Crystal	Symmetry	System	Functional	Result
BiSbO4	Cmmm	at 12 GPa	DFT (PBE)	lowest optical phonon at the zone centre (negative if imaginary) -78.36 cm⁻¹
In<sub>2</sub>GaAlN<sub>4</sub>	No. 156	-	DFT (PBE)	volume 14 Å³ per atom
Ga3AlAs4	Pm	+2% biaxial strain in the (001) plane, other dimensions held	GFN1-xTB (tight binding)	energy relative to the unstrained cell 7.322 meV/atom; mean in-plane stress, positive in tension 2.413 GPa
ordered Sc<sub>0.5</sub>Ga<sub>0.5</sub>N	No. 123	lattice parameters set to ScInN<sub>2</sub> values	DFT-LDA	mean distance to the nearest neighbour 2.258 Å; mean distance from the Ga site to its 6 nearest neighbours 2.267 Å